Calculated properties

| Formula | Space group | Case | Method | Distance from B to its nearest atom (at the core, charge +1) [Å] | Löwdin charge of B (at the core, charge +1) [e] | Distance of its best site from the core's centre (charge +1) [Å] | Excess Voronoi volume of its best site in the clean core (charge +1) [%] |
|---|---|---|---|---|---|---|---|
| SiC (carborundum) | F-43m, #216 | B_Si substitutional defect at a 90° Shockley partial with Si core, Burgers vector 1/6⟨112⟩, line along ⟨110⟩, glide plane (111), core structure: glide set, with the double-period reconstruction, one defect per 12.3 Å of line | r²SCAN | 1.61 | 0.17 | 3.2 | -3.2 |